{"formula": "Ba3FeTa2O9", "sg": "P-3m1", "xc": "DFT (PBEsol)", "density of states within about 0.4 eV of the Fermi level [states/eV per atom]": 0.198, "spin polarisation near the Fermi level [%]": -99.96, "largest spin moment on one atom [μB]": 3.558}
{"formula": "Pd9TaY2", "sg": "P4/mmm, tetragonal", "case": "neutral tantalum antisite on the palladium site (TaPd) (site 4 of 4), 24-atom cell", "xc": "r²SCAN+rVV10+SOC", "density of states within about 0.4 eV of the Fermi level [states/eV per atom]": 0.424}
{"formula": "Sn3Sc4Y2O2", "sg": "I4/mmm, tetragonal", "case": "substitutional arsenic impurity at the tin site (AsSn) (8-fold site), 1 in 9", "xc": "DFT (PBEsol)", "remark": "doubtful: it relaxed to a cell whose proportions differ from the given one's by over 8%", "density of states within about 0.4 eV of the Fermi level [states/eV per atom]": 0.536}
{"formula": "NbW2TiSe8", "sg": "P-6m2, hexagonal", "xc": "DFT (LDA)", "density of states within about 0.4 eV of the Fermi level [states/eV per atom]": 0.383}
{"formula": "Ca2RhGeSn", "sg": "C2/m", "case": "neutral Ge vacancy, 30-atom cell", "xc": "hybrid DFT (HSE06)", "density of states within about 0.4 eV of the Fermi level [states/eV per atom]": 0.394}
{"formula": "Sn2Ag", "sg": "I4/mmm, tetragonal", "case": "substitutional gallium impurity at the tin site (GaSn), 1 in 18", "xc": "hybrid DFT (HSE06)", "density of states within about 0.4 eV of the Fermi level [states/eV per atom]": 0.356}
{"formula": "ordered Hf0.75Ti0.25Al2", "sg": "R3m, rhombohedral", "case": "substitutional zirconium impurity at the titanium site (ZrTi), 1 in 4", "xc": "hybrid DFT (HSE06)", "density of states within about 0.4 eV of the Fermi level [states/eV per atom]": 0.256}
{"formula": "NbRu2Al", "sg": "Fm-3m", "case": "As substituting for Al, 1 in 8", "xc": "DFT (PBEsol)", "density of states within about 0.4 eV of the Fermi level [states/eV per atom]": 0.505}